First-principles data

GaN, Bi_Ga center, charge +2 by r²SCAN -> on-site force constant of Bi along the softest direction 26.1 eV/Å², on-site force constant of Bi along the intermediate principal axis 28.3 eV/Å², maximum principal value of the onsite force-constant tensor Φii of the bismuth atom 28.3 eV/Å²